formula	symmetry	case	theory	remark	result	lab value
Ga₂AlB₂As₅	Cm, No. 8	Cm order with 50% unlike pairs	r²SCAN	-	D_calc 4.953 g/cm³; mean NN distance 2.217 Å; unit-cell edge length a 6.487 Å; lattice parameter b 19.04 Å; lattice parameter c 6.487 Å; angle between the a and c axes of the conventional cell 109.6 degrees	-
Ca₂Zn₂S₃Se	P3m1, No. 156	-	PBEsol	-	D_calc 3.161 g/cm³; mean NN distance 2.426 Å; unit-cell edge length a 4.125 Å; lattice parameter c 13.76 Å; mean distance d_avg of the 4 nearest atoms from the Ca site 2.656 Å	-
BaCaBi	P4/nmm	-	PBEsol	-	D_calc 5.681 g/cm³; mean NN distance 3.408 Å; unit-cell edge length a 5.004 Å; lattice parameter c 9.019 Å; mean distance d_avg of the 9 nearest atoms from the Bi site 3.514 Å	-
Al₂SnGeO₇	Cm, No. 8	-	HSE06	-	D_calc 4.684 g/cm³; mean NN distance 1.781 Å; unit-cell edge length a 6.579 Å; lattice parameter b 7.764 Å; lattice parameter c 5.280 Å; angle between the a and c axes of the conventional cell 110.1 degrees	-
ordered PbSe₀.₈Te₀.₂	P6̄m2, No. 187	-	PBEsol	-	D_calc 6.758 g/cm³; mean NN distance 3.008 Å; unit-cell edge length a 5.210 Å; lattice parameter c 30.94 Å	-
SnPbSe₂	P4/mmm, No. 123	-	r²SCAN	-	D_calc 7.066 g/cm³; mean NN distance 3.052 Å; unit-cell edge length a 4.316 Å; lattice parameter c 6.104 Å; mean distance d_avg of the 6 nearest atoms from the Pb site 3.052 Å	-
LiSc₄Co₂	R3̄m, No. 166	-	PBEsol	-	D_calc 4.195 g/cm³; mean NN distance 2.616 Å; unit-cell edge length a 4.469 Å; lattice parameter c 20.91 Å; mean distance d_avg of the 11 nearest atoms from the Co site 2.804 Å	-
Sc₂TaMn	Imm2, No. 44	-	r²SCAN	-	D_calc 7.321 g/cm³; mean NN distance 2.597 Å; unit-cell edge length a 3.231 Å; lattice parameter b 4.822 Å; lattice parameter c 9.487 Å; mean distance d_avg of the 8 nearest atoms from the Mn site 2.727 Å	-
praseodymium oxyselenide (Pr₂O₂Se)	P3̄m1, No. 164	-	PBEsol	-	D_calc 7.096 g/cm³; mean NN distance 2.472 Å; unit-cell edge length a 3.913 Å; lattice parameter c 6.930 Å; mean distance d_avg of the 6 nearest atoms from the Se site 3.016 Å	density 6.65 g/cm³ (hexagonal), a = 4.01, c = 7.04 Å (hexagonal)
InPtAu₆	I4/mmm, No. 139	-	r²SCAN	-	D_calc 17.58 g/cm³; mean NN distance 2.871 Å; unit-cell edge length a 4.058 Å; lattice parameter c 17.11 Å; mean distance d_avg of the 12 nearest atoms from the In site 2.915 Å	-
ScTiRuIn	P4mm, No. 99	-	r²SCAN	-	D_calc 7.092 g/cm³; mean NN distance 2.755 Å; unit-cell edge length a 3.158 Å; lattice parameter c 7.246 Å; mean distance d_avg of the 13 nearest atoms from the Ti site 2.927 Å	-
Fe₈GaP₄	I4/m, No. 87	-	PBEsol	-	D_calc 7.040 g/cm³; mean NN distance 2.255 Å; unit-cell edge length a 9.167 Å; lattice parameter c 3.595 Å; mean distance d_avg of the 6 nearest atoms from the P site 2.253 Å	-
Ni₇Zn₃	C2/m, No. 12	spins alternating (010) planes	PBEsol	doubtful: a label or description may not fit the structure that was computed	D_calc 9.167 g/cm³; mean NN distance 2.455 Å	-
SrPdAl₂	P2₁/m, No. 11	-	r²SCAN	-	D_calc 4.570 g/cm³; mean NN distance 2.684 Å; unit-cell edge length a 4.255 Å; lattice parameter b 7.387 Å; lattice parameter c 6.115 Å; angle between the a and c axes of the conventional cell 110.3 degrees	-
ordered WSe₁.₆Te₀.₄	P3m1, No. 156	-	r²SCAN+rVV10	-	D_calc 9.137 g/cm³; mean NN distance 2.573 Å; unit-cell edge length a 3.358 Å; lattice parameter c 33.61 Å; mean distance d_avg of the 6 nearest atoms from the W site 2.587 Å	-
CrCu5	Cm	-	PBEsol	-	D_calc 8.775 g/cm³; mean NN distance 2.476 Å; unit-cell edge length a 4.955 Å; lattice parameter b 8.415 Å; lattice parameter c 6.827 Å; angle between the a and c axes of the conventional cell 100.6 degrees	-
Y₃Mn₄Ge₄	Immm, No. 71	-	r²SCAN	-	D_calc 6.108 g/cm³; mean NN distance 2.702 Å; unit-cell edge length a 4.172 Å; lattice parameter b 7.204 Å; lattice parameter c 14.06 Å; mean distance d_avg of the 5 nearest atoms from the Mn site 2.635 Å	-
LuGa2	P6/mmm	-	r²SCAN	-	D_calc 9.264 g/cm³; mean NN distance 2.671 Å; unit-cell edge length a 4.305 Å; lattice parameter c 3.511 Å; mean distance d_avg of the 3 nearest atoms from the Ga site 2.485 Å	-
BeZn₃Se₄	P4̄3m, No. 215	+3% uniaxial strain along [001]	HSE06	-	D_calc 4.981 g/cm³; mean NN distance 2.349 Å; shortest center-to-vertex distance in the Se coordination polyhedron 2.278 Å; longest Se–X distance (X = first-shell neighbor) 2.469 Å; mean lateral strain ε_lat -1.000 %	-
antiperovskite Ba₃SnO	Pm3̄m, No. 221	-3% biaxial strain in the (001) plane	r²SCAN	-	D_calc 5.785 g/cm³; mean NN distance 2.899 Å; shortest center-to-vertex distance in the O coordination polyhedron 2.651 Å; longest O–X distance (X = first-shell neighbor) 2.790 Å; ε⊥ (normal to the (001) plane) 2.077 %	-
Cd4HgSTe4	R3m	-	r²SCAN	-	D_calc 5.963 g/cm³; mean NN distance 2.749 Å; unit-cell edge length a 4.548 Å; lattice parameter c 55.63 Å; mean distance d_avg of the 4 nearest atoms from the Hg site 2.820 Å	-
Cu₄CdHgI₈	Amm2, No. 38	-	HSE06	-	D_calc 5.471 g/cm³; mean NN distance 2.670 Å; unit-cell edge length a 8.732 Å; lattice parameter b 8.732 Å; lattice parameter c 12.60 Å; mean distance d_avg of the 3 nearest atoms from the I site 2.706 Å	-
VReFe₄	F4̄3m, No. 216	+2% biaxial strain in the (001) plane	PBEsol	-	D_calc 11.04 g/cm³; mean NN distance 2.407 Å; shortest center-to-vertex distance in the Re coordination polyhedron 2.661 Å; longest Re–X distance (X = first-shell neighbor) 2.824 Å; ε⊥ (normal to the (001) plane) -1.710 %	-
C18H10Cl2Sb2O4	P21/c	-	r²SCAN+D3(BJ)	-	D_calc 2.379 g/cm³; mean NN distance 1.246 Å; unit-cell edge length a 14.99 Å; lattice parameter b 3.440 Å; lattice parameter c 17.85 Å; angle between the a and c axes of the conventional cell 113.5 degrees	-